DFT results

GeN2Zn (space group R3m, No. 160) was studied in PBE+D3(BJ), where its shear modulus (Hill average) equals 74.44 GPa, its Young's modulus (Hill average) equals 191.8 GPa, its elastic constant C11 equals 265.3 GPa, its elastic constant C12 equals 111.1 GPa, its elastic constant C13 equals 75.16 GPa and its elastic constant C33 equals 303.5 GPa.
Within PBE+D3, Al2B3N4P (space group Imm2, No. 44) (strained +2.25% in shear between [001] and [100]) is found to have a hole mass (harmonic mean over directions) of 0.426 m_e.
Within GGA-PBE, a free-standing 2D crystal of Cl3V (biaxial in-plane strain ε = +4.5%) is found to have a calculated band gap of 0.00 eV.
Within GGA-PBEsol, Ag4In (space group P-6m2, No. 187) (under biaxial strain of +3.6% in the (0001) plane) is found to have a volume of 18.7 Å³ per atom.
LiNbO3 (space group Pnma, No. 62) was studied in GGA-PBEsol, where its density equals 4.693 g/cm³, its mean distance to the nearest neighbour equals 1.982 Å, its lattice constant a equals 5.394 Å, its lattice constant b equals 7.512 Å, its lattice constant c equals 5.164 Å and its shortest distance from Nb to another atom equals 1.975 Å. Measurements on LiNbO3 (R3c) find a density of 4.6 g/cm³.
Within GGA-PBEsol, AgCoNi4Sn2 (space group R3m, No. 160) is found to have a volume of 13.4 Å³ per atom.
Within GGA-PBEsol, HfO8Ti2Zr (space group C222, No. 21) (under biaxial strain of -1.5% in the (001) plane) is found to have an energy relative to the unstrained cell of 3.713 meV/atom and a mean in-plane stress, positive in tension of -2.962 GPa.
CsLiN2Sn (space group P-4m2, No. 115) (under biaxial strain of +0.5% in the (001) plane) was studied in PET-OMat-S (machine-learned potential), where its energy relative to the unstrained cell equals 0.376 meV/atom and its mean in-plane stress, positive in tension equals 0.601 GPa.
Within HSE06@PBE, AlInO3 (space group Cc, No. 9) (ε_[010] = +1.5%, uniaxial) is found to have a calculated smallest direct gap of 3.903 eV.
Within PBE+U, CsPtNiF5 (space group Imma) is found to have a volume of 17.1 Å³ per atom.
AlSb (space group F-43m) was studied in PET-OMAD-S (machine-learned potential), where its formation energy equals -0.12 eV per atom. As measured, AlSb (F-43m) has a formation enthalpy of -12.034 kcal/mol (298 K).
Within PET-OMAD-S (machine-learned potential), BC2Hf3 (space group I4/mmm, No. 139) is found to have a shear modulus (Hill average) of 134.8 GPa, a Young's modulus (Hill average) of 335.8 GPa, an elastic constant C11 of 387.3 GPa, an elastic constant C12 of 178.7 GPa, an elastic constant C13 of 90.77 GPa and an elastic constant C33 of 485.8 GPa.
Within PBE+D3, CuO6Sn2Zn (space group R3, No. 146) (under 8 GPa pressure) is found to have a density of states at the Fermi level of 0.467 states/eV per atom, a spin polarisation near the Fermi level of -100 % and a largest spin moment on one atom of 0.631 μB.
C2MoSi (space group P63mc, No. 186) (+2% biaxial strain parallel to (0001), zero out-of-plane strain) was studied in SevenNet-l3i5 (machine-learned potential), where its energy relative to the unstrained cell equals 16.19 meV/atom and its mean in-plane stress, positive in tension equals 10.63 GPa.
Within DFT-LDA, GeSi2O6 (space group C2) (remark: doubtful: it includes the strain energy of another functional's geometry) is found to have a formation energy of -2.62 eV per atom.
Within WC, Mn2Ni (space group I4/mmm, No. 139) (remark: not the ground state) is found to have a density of states within about 0.2 eV of the Fermi level of 1.490 states/eV per atom, a mean Fermi velocity of 2.459 10⁵ m/s, a spin polarisation near the Fermi level of 15.77 % and a largest spin moment on one atom of 1.058 μB.